First-principles data

At the r2SCAN level, AgNaS in C2/m shows a magnetic moment of 0.0 μB/atom. According to r2SCAN, MnLu3C4 in Immm has a magnetic moment of 0.0 μB/atom. At the r2SCAN level, dimagnesium titanate (Mg2TiO4) in Pnma shows a magnetic moment of 0.0 μB/atom. At the r2SCAN+rVV10 level, NaAgHgO2 in Cc shows a magnetic moment of 0.0 μB/atom. According to r2SCAN, Mn4Cu3NaO12 in Im-3 has a magnetic moment of 0.5 μB/atom. At the PBE level, NiMg3O4 in Pm-3m shows a magnetic moment of 0.0 μB/atom. According to r2SCAN, AuCaNa in F-43m has a magnetic moment of 0.0 μB/atom. At the HSEsol level, LiSrSeF in P4/nmm shows a magnetic moment of 0.0 μB/atom. According to HSEsol, Na2TiN2 in I-42d has a magnetic moment of 0.0 μB/atom. At the r2SCANh level, Al2SiCN2 in P6_3mc shows a magnetic moment of 0.0 μB/atom. At the r2SCAN+U level, alpha-UO3 in P-3m1 shows a magnetic moment of 0.0 μB/atom. According to r2SCAN, CeLuNp2O6 in P1 has a magnetic moment of 0.9 μB/atom. At the r2SCAN level, Zn4Pt3Ir in I4/mmm shows a magnetic moment of 0.0 μB/atom. According to r2SCAN, VCuSrS3 in Cmcm (remark: the magnetic order is undecided) has a magnetic moment of 0.3 μB/atom. According to PBE, Cu2Os2La3Br2 in P3m1 has a magnetic moment of 0.1 μB/atom. At the r2SCAN+D4 level, Hf2ZrO6 in P-31m shows a magnetic moment of 0.0 μB/atom. According to r2SCAN, Bi2Ag3NaO6 in P-6c2 has a magnetic moment of 0.0 μB/atom. At the r2SCAN+U level, CrOF in Pnma shows a magnetic moment of 0.0 μB/atom. According to r2SCAN, PbHgCa in P6_3mc has a magnetic moment of 0.0 μB/atom. At the r2SCAN level, Ga8In2Co9 in I4/mmm shows a magnetic moment of 0.0 μB/atom. According to r2SCAN, MnCuLiTe2 in Fdd2 has a magnetic moment of 0.0 μB/atom. At the PBEsol level, Co2LiH2 in P-3m1 (remark: the magnetic order is undecided) shows a magnetic moment of 0.0 μB/atom. At the r2SCAN level, AlOs2Mn2 in I4/mmm shows a magnetic moment of 0.0 μB/atom. According to r2SCAN, UCaBa2O6 in Fm-3m has a magnetic moment of 0.0 μB/atom. At the r2SCAN level, CsNa2FeAs2 in C2/m shows a magnetic moment of 0.8 μB/atom. According to r2SCAN+U+rVV10, CoSrI4 in I4_1/a has a magnetic moment of 0.0 μB/atom. At the HSE06+D3 level, BiAgCa in P6_3mc shows a magnetic moment of 0.0 μB/atom. At the PBE level, Mn2OS in P-4m2 shows a magnetic moment of 0.0 μB/atom. At the PBE level, Mn5O8 in F-43m shows a magnetic moment of 0.4 μB/atom. At the HSEsol level, Zr4I5Br3 in Pm shows a magnetic moment of 0.0 μB/atom. According to r2SCAN, Re3W8C6 in P-3m1 has a magnetic moment of 0.0 μB/atom. At the r2SCAN level, TlCa3As in Cmmm shows a magnetic moment of 0.0 μB/atom.